Calculated properties

monoclinic HfO2 [P21/c, monoclinic], W replacing Hf, N↑ − N↓ equivalent to 2 μB at q = -2 and 1 μB at q = -3, higher-lying local minimum at q = -2; HSE (remark: one charge is never the lowest (negative U); the same atoms are lower as another defect); (2-/3-) CTL above the VBM: 5.23 eV; (2-/3-) CTL below the CBM: 0.49 eV
amorphous SiBCN (hydrogen content 8 at.%, cell composition Si28B24N54C8H10), reaction Si-C + HF → Si-F + H-C of one molecule with one Si-C bond, local environment of one typical 2.01 Å bond: 2 N and 2 C around the attacked Si, 4 Si around the leaving C, whose remaining bonds make 91°, 115° and 117° with that bond; r2SCAN+rVV10 (remark: this method missed its lab check on reaction energies; the glass is a bond-switching model; this glass's gap and easiest reactions may be those of defects; the molecule splits at another bond first); overall reaction energy from the free gas molecule and guest-free glass to the product (negative if downhill): 0.28 eV